Simulation summary

Task: estimate the RPBE on r²SCAN+rVV10 geometries result for a (001)-oriented polar orthorhombic Hf0.5Zr0.5O2 film (space group Pca2_1) between two short-circuited RuAl(110) electrodes (8 cation planes thick, ordered alloy, CsCl-type RuAl strained to fit the film, abrupt single-domain model, polarization counted from cubic fluorite, with 1/2 O removed and 1/2 N added for each outermost cation at its top interface) (remark: not checked against measurements; such voltages were far off in lab checks, mostly with the wrong sign).
Answer: built-in potential difference at zero D field (electron SBH, top minus bottom) 0.01 V

Task: estimate the r²SCAN+rVV10 result for an MFM capacitor at V = 0 (film: Pca21 HfO2 (111), both electrodes: Ru (0001)) (6 cation planes thick, hcp Ru strained to fit the film, abrupt single-domain model, polarization counted from cubic fluorite, with 1/2 H added for each outermost cation at its top interface) (remark: not checked against measurements; such voltages were far off in lab checks, mostly with the wrong sign).
Answer: built-in potential difference at zero D field (electron SBH, top minus bottom) 0.02 V

Q: What does LDA on r²SCAN+rVV10 geometries give for (001)-oriented polar orthorhombic Hf0.5Zr0.5O2 (space group Pca2_1) between short-circuited tantalum-terminated TaN(111) electrodes (8 cation planes thick, ordered alloy, rock-salt TaN strained to fit the film, abrupt single-domain model, polarization counted from cubic fluorite, with 1/2 O removed for each outermost cation at its top interface) (remark: not checked against measurements; an electrode reconstructed; such voltages were far off in lab checks, mostly with the wrong sign)?
A: The built-in potential difference at zero D field (electron SBH, top minus bottom) is -0.41 V.

Task: estimate the LDA on r²SCAN+rVV10 geometries result for an MFM capacitor at V = 0 (film: Pca21 Hf0.5Zr0.5O2 (001), both electrodes: W (110)) (8 cation planes thick, ordered alloy, bcc W strained to fit the film, abrupt single-domain model, polarization counted from cubic fluorite, with V in place of all the outermost cations and 1/2 O added for each outermost cation at its top interface) (remark: not checked against measurements; sensitive to spin; such voltages were far off in lab checks, mostly with the wrong sign).
Answer: built-in potential difference at zero D field (electron SBH, top minus bottom) 0.43 V

Task: estimate the TASK on r²SCAN+rVV10 geometries result for a shorted capacitor of polar (Pca21) Hf0.5Zr0.5O2 (111) between Ru(0001) electrodes (6 cation planes thick, ordered alloy, hcp Ru strained to fit the film, abrupt single-domain model, polarization counted from cubic fluorite, with Nb in place of the metal of the electrode's first plane at its top interface) (remark: not checked against measurements; such voltages were far off in lab checks, mostly with the wrong sign).
Answer: built-in potential difference at zero D field (electron SBH, top minus bottom) -0.81 V